Simulation summary

Compound & Space group & Case & Theory & Defect formation enthalpy ΔH_f [eV] \\
\hline
Cd4HgZnS6 & P3m1, No. 156 & neutral S vacancy defect (site 2 of 6), 36-atom supercell, referenced to the pure elements & r2SCAN+D3(BJ)-ATM & 3.50 \\